Simulation summary

Na2Ca4Ni3ScO12 (C2); DFT-r2SCAN; largest atom-resolved magnetic moment 0.83 μ_B; magnetization 0.05 T
orthorhombic ZnFe2GeN4 (No. 31); DFT-r2SCAN; largest atom-resolved magnetic moment 3.40 μ_B; magnetization 0.00 T; magnetic energy difference ΔE = E_other − EFM (lowest-energy other order) -520 meV per magnetic atom
orthorhombic Fe3V2O8 (No. 64); r2SCAN+U (remark: the magnetic order is undecided); largest atom-resolved magnetic moment 3.45 μ_B; magnetization 0.94 T; magnetic energy difference ΔE = E_other − EFM (lowest-energy other order) 0.0 meV per magnetic atom
cubic Mn(NO3)2 (manganese nitrate) (No. 205); r2SCAN+U; largest atom-resolved magnetic moment 4.33 μ_B; magnetization 0.00 T; magnetic energy difference ΔE = E_other − EFM (lowest-energy other order) -1 meV per magnetic atom
monoclinic MnV5N3H (No. 8); DFT-r2SCAN; largest atom-resolved magnetic moment 2.93 μ_B; magnetization 0.00 T; absolute value of the spin polarization at EF 0.00 %; magnetic energy difference ΔE = E_other − EFM (lowest-energy other order) -17.7 meV per magnetic atom
trigonal NbAl2C3 (No. 143); r2SCAN+rVV10; largest atom-resolved magnetic moment 0.13 μ_B; magnetization 0.05 T; absolute value of the spin polarization at EF 3 %
orthorhombic Cr2SiO4 (chromium(II) orthosilicate) (No. 70); DFT-r2SCAN; largest atom-resolved magnetic moment 2.88 μ_B; magnetization 0.00 T; magnetic energy difference ΔE = E_other − EFM (lowest-energy other order) -220.4 meV per magnetic atom
MnNiP (P-62m); DFT-r2SCAN; largest atom-resolved magnetic moment 3.24 μ_B; magnetization 0.00 T; absolute value of the spin polarization at EF 0.00 %; magnetic energy difference ΔE = E_other − EFM (lowest-energy other order) -56 meV per magnetic atom